Within r2SCAN+rVV10, HgCd4Se5 (R3m) is found to have a bulk modulus of 54 GPa.
Mg7CrTa16O48 (Fmmm) was studied in PBEsol, where its bulk modulus equals 188 GPa.
Within PBEsol, Zr3C (R-3m) is found to have a bulk modulus of 114 GPa.
LiPdTe (F-43m) was studied in r²SCAN, where its bulk modulus equals 72 GPa.
Nb6Mo5Os (Immm) was studied in r²SCAN, where its bulk modulus equals 236 GPa.
Pt3Ge4IrSe4 (P1) was studied in r2SCAN+rVV10, where its bulk modulus equals 143 GPa.
CaV3O8 (P21/m) was studied in r²SCAN, where its bulk modulus equals 81 GPa.
Ti3TaC (C2/m) was studied in r²SCAN, where its bulk modulus equals 163 GPa.
K2BaTa2O7 (I4/mmm) was studied in r2SCAN+rVV10, where its bulk modulus equals 117 GPa.
TbSe2 (P4/nmm) was studied in r²SCAN, where its bulk modulus equals 83 GPa.
Ag2BeGeSe4 (I-42m) was studied in r2SCAN+rVV10, where its bulk modulus equals 62 GPa.
Within r²SCAN, Ca3Au4In7 (C2/m) is found to have a bulk modulus of 66 GPa.
Fe4RhAl2 (R-3m) was studied in r²SCAN, where its bulk modulus equals 155 GPa.
Ca3PtSb2 (Pnma) was studied in r2SCAN+rVV10, where its bulk modulus equals 50 GPa.
LiCu2As2 (C2/m) was studied in r²SCAN, where its bulk modulus equals 78 GPa.
Within r²SCAN, CaY2Ga6 (P6/mmm) is found to have a bulk modulus of 72 GPa.
Bi2NiO6 (P42/mnm) was studied in r²SCAN, where its bulk modulus equals 158 GPa.
Within r2SCAN+rVV10, In2GeI8 (C2/m) is found to have a bulk modulus of 10 GPa.
Fe8Co2Ge (C2/m) was studied in r²SCAN, where its bulk modulus equals 169 GPa.
Within r²SCAN, RhIr2 (Immm) is found to have a bulk modulus of 349 GPa.
ThMg4Al2 (P42/mnm) was studied in r²SCAN, where its bulk modulus equals 58 GPa.
Sc2PtSi (Fm-3m) was studied in r²SCAN, where its bulk modulus equals 120 GPa.
Within r2SCAN+rVV10, Sc10Bi3Te3 (P-62m) is found to have a bulk modulus of 75 GPa.
Within r2SCAN+rVV10, Nb5Te2 (I4/mmm) is found to have a bulk modulus of 76 GPa.